{"compound": "C on O's site with added H near the interface of amorphous Al2O3 on amorphous InGaZnO4", "system": "6.3 Å into the amorphous InGaZnO4 from interface 2", "method": "r2SCAN meta-GGA", "remark": "one site in one model; the passivant doesn't stay bonded at the defect; the defect moves or rebonds away from this site; its depth differs with its charge; this method missed its lab check", "oxygen-hydrogen bond length, charge state +7 [Å]": 0.967, "harmonic O-H bond-stretching frequency, q = +7 [1/cm]": 3717, "anharmonic O-H stretch wavenumber, charge state +7 [1/cm]": 3534, "harmonic ν(O-D) at q = +7 [1/cm]": 2706, "anharmonic ν(O-D), q = +7 [1/cm]": 2608}
{"compound": "Ga-site Mg with added H close to the a-HfO2/a-InGaZnO4 interface", "system": "3.1 Å into the amorphous InGaZnO4 from interface 1", "method": "r2SCAN meta-GGA", "remark": "one site in one model; its depth differs with its charge; this method missed its lab check", "oxygen-hydrogen bond length, charge state +2 [Å]": 0.978, "harmonic O-H bond-stretching frequency, q = +2 [1/cm]": 3486, "anharmonic O-H stretch wavenumber, charge state +2 [1/cm]": 3241, "harmonic ν(O-D) at q = +2 [1/cm]": 2538, "anharmonic ν(O-D), q = +2 [1/cm]": 2409}